Calculated properties

Formula	Space group	Method	Result
PtSiY	Pnma	PBEsol	theoretical density 9.50 g/cm3; DOS at the Fermi level 0.44 per eV per atom
CuGeLaPt₂	P4/nmm	PBE	theoretical density 11.45 g/cm3; atomisation energy per atom 5.29 eV atom⁻¹; DOS at the Fermi level 0.50 per eV per atom